* Rh2ZnSi (P4/mmm), on the lattice of Rh2ZnAl: r²SCAN resistivity times mean free path, ρλ (in the basal plane) 12.62 10⁻¹⁶ Ω m², resistivity times mean free path, ρλ (along c) 26.73 10⁻¹⁶ Ω m²
* YScTi (I4mm), fixed YScZr cell: GGA-PBEsol resistivity times mean free path, ρλ (in the basal plane) 10.34 10⁻¹⁶ Ω m², resistivity times mean free path, ρλ (along c) 21.88 10⁻¹⁶ Ω m²
* IrAlCu2 (P4mm): r²SCAN resistivity times mean free path, ρλ (in the basal plane) 10.64 10⁻¹⁶ Ω m², resistivity times mean free path, ρλ (along c) 24.38 10⁻¹⁶ Ω m²
* CaLuSe₂ (R3̄m): BEEF-vdW resistivity times mean free path, ρλ (in the basal plane) 16.02 10⁻¹⁶ Ω m², resistivity times mean free path, ρλ (along c) 26.34 10⁻¹⁶ Ω m²
* SrRu₂BGe₂ (P4/mmm): GGA-PBEsol resistivity times mean free path, ρλ (in the basal plane) 18.94 10⁻¹⁶ Ω m², resistivity times mean free path, ρλ (along c) 15.89 10⁻¹⁶ Ω m², Poisson's ratio (Hill average) 0.228, longitudinal speed of sound in a polycrystal 5.769 km/s, transverse speed of sound in a polycrystal 3.426 km/s, elastic Debye temperature 446.6 K
* ZrAl (P4/mmm): GGA-PBEsol resistivity times mean free path, ρλ (in the basal plane) 8.168 10⁻¹⁶ Ω m², resistivity times mean free path, ρλ (along c) 12.92 10⁻¹⁶ Ω m²
* L11 PdAg (R3̄m): BEEF-vdW resistivity times mean free path, ρλ (in the basal plane) 8.772 10⁻¹⁶ Ω m², resistivity times mean free path, ρλ (along c) 14.06 10⁻¹⁶ Ω m²
* gold (Au), uniaxial strain ∥ [001]: -1.5%: WC resistivity times mean free path, ρλ (in the basal plane) 8.340 10⁻¹⁶ Ω m², resistivity times mean free path, ρλ (along c) 8.498 10⁻¹⁶ Ω m²
* Ta₃TiMo₂ (P4/mmm): GGA-PBEsol resistivity times mean free path, ρλ (in the basal plane) 5.245 10⁻¹⁶ Ω m², resistivity times mean free path, ρλ (along c) 14.22 10⁻¹⁶ Ω m², Poisson's ratio (Hill average) 0.349, longitudinal speed of sound in a polycrystal 4.751 km/s, transverse speed of sound in a polycrystal 2.285 km/s, elastic Debye temperature 300.1 K
* Ta2Sn (I4/mmm): r²SCAN resistivity times mean free path, ρλ (in the basal plane) 18.38 10⁻¹⁶ Ω m², resistivity times mean free path, ρλ (along c) 14.65 10⁻¹⁶ Ω m²
* Ir2Au (I4/mmm): r²SCAN resistivity times mean free path, ρλ (in the basal plane) 7.274 10⁻¹⁶ Ω m², resistivity times mean free path, ρλ (along c) 8.271 10⁻¹⁶ Ω m²
* ZrTiSn (P4/nmm): GGA-PBEsol resistivity times mean free path, ρλ (in the basal plane) 10.22 10⁻¹⁶ Ω m², resistivity times mean free path, ρλ (along c) 40.52 10⁻¹⁶ Ω m², Poisson's ratio (Hill average) 0.354
* CdSnTe₂ (R3̄m): GGA-PBEsol resistivity times mean free path, ρλ (in the basal plane) 28.86 10⁻¹⁶ Ω m², resistivity times mean free path, ρλ (along c) 27.86 10⁻¹⁶ Ω m²
* NbRuIr₂ (P4/mmm): r²SCAN resistivity times mean free path, ρλ (in the basal plane) 8.500 10⁻¹⁶ Ω m², resistivity times mean free path, ρλ (along c) 7.166 10⁻¹⁶ Ω m²
* La₂ScCu (P4mm), fixed La₂ScAg cell: N12 resistivity times mean free path, ρλ (in the basal plane) 11.85 10⁻¹⁶ Ω m², resistivity times mean free path, ρλ (along c) 17.93 10⁻¹⁶ Ω m²
* Sc3Al (I4/mmm): GGA-PBEsol resistivity times mean free path, ρλ (in the basal plane) 16.37 10⁻¹⁶ Ω m², resistivity times mean free path, ρλ (along c) 11.60 10⁻¹⁶ Ω m²